DFT results

Compound & Space group & Case & Functional & Work function [eV] \\
\hline
tetragonal ZrTaIr$_2$(1 1 0) surface & P4/mmm & thickness t = 4.2 Å & DFT-PBEsol & 4.15 \\
tetragonal La$_4$YIn$_5$(1 1 0) surface & P4/mmm & thickness t = 10.8 Å & DFT-PBEsol & 3.00 \\
orthorhombic BaMgAuGa$_2$(1 0 0) surface & Imm2 & thickness t = 8.9 Å & DFT-PBEsol & 3.49 \\
trigonal Ti$_3$VC$_2$P$_2$(11$\bar{2}$0) surface & P3m1 & thickness t = 6.2 Å & WC & 4.05 \\